Calculated properties

When a neutral Li interstitial in Al2AsSb (R3m) (28-atom cell, from the pure elements) is calculated with PBE+D3(BJ) (remark: doubtful: it includes the strain energy of another functional's geometry), the E_form is 0.1 eV.
When a neutral N monovacancy in WTiN2 (P-3m1, No. 164) (36-atom supercell, referenced to the pure elements) is calculated with PET-MAD-S 1.6 (machine-learned potential), the E_form is 2.8 eV.